DFT results

pair of neutral O and Te atoms in vacuum, lowest electronic state found, relative to the separate atoms
functional: scalar-relativistic LDA
remark: not checked against measurements
energy relative to the separated atoms at R = 0.5 Å: 839.5 eV
energy relative to the separated atoms at R = 0.6 Å: 470.4 eV
energy relative to the separated atoms at R = 0.7 Å: 278.3 eV
energy relative to the separated atoms at R = 0.8 Å: 172.9 eV
energy relative to the separated atoms at R = 0.9 Å: 109.5 eV
energy relative to the separated atoms at R = 1 Å: 65.65 eV

α-quartz SiO2(0001) with 9.7 geminal silanols per nm², etch step (*O)2Si(OH)2 + HI(g) → (*O)2SiI(OH) + H2O(g) (HI replacing OH), 1.44 nm² cell
functional: r2SCAN+rVV10
ZPVE correction to the adsorption energy before reaction: 0.03 eV
zero-point vibrational energy correction to the overall reaction energy, separated reactants to separated products: 0.05 eV